Compound, Space group, Case, Functional, Electron affinity (EA) [eV], experiment
Al1 As2 Ga1, #31, "(100) surface, 8.1 Å thick film", DFT-LDA, 4.32, -
SnPtSe4, -, sheet, DFT (PBEsol), 4.71, -
Se6 Sn2 Zr1, #12, "2D sheet, 2L", r2SCAN+rVV10, 5.71, -
As1 In5 P4, #119, "(100) surface, 8.5 Å thick film", DFT (PBE), 4.05, -
ZrO2, P42/nmc, "(100) surface, 7.2 Å film", PBE0@PBE, 1.41, ZrO2 (phase not stated): electron affinity 2.4 eV
MgS2, R-3m, "(11-20) surface, 3.9 Å film", HSE06 hybrid DFT, 3.46, -
Zr3Se2S4, P-1, "sheet, 1 layer", HSE06@PBE, 4.72, -
Ag1 Ga1 S2, -, "(110)-oriented slab, approximately 8 Å thick, indexed in the unit cell of the ordered structure", DFT-LDA, 4.66, -
CsYHgSe3, Cmcm, "(110) surface, 4.1 Å film", HSE06@PBE, 2.63, -
Cs2 O1, #166, "(11-20) surface, 10.7 Å thick film", DFT (PBE), 1.56, Cs2 O1 (R-3m): electron affinity 0.6 eV
Pb3 S1 Se4 Sn2, #160, "(11-20) surface, 4.2 Å thick film", r2SCAN meta-GGA, 3.24, -
Cl18 Ge2 Si1 Zn3, -, 2D sheet, DFT (PBEsol), 5.25, -
zinc-blende CdTe, #216, "(110) surface, 6.9 Å thick film", r2SCAN meta-GGA, 3.50, "CdTe (zinc blende, F-43m): electron affinity 4.3 eV"
zinc-blende SiGe, -, "(110) surface, H-capped slab of thickness 21.8 Å", DFT (PBE), 3.64, -
Al1 N2 Sc1, #141, "(001) surface, 8.4 Å thick film", LAK, 1.96, -
LaYO3, P3m1, "(11-20) surface, 3.8 Å film", DFT (PBEsol), 1.51, -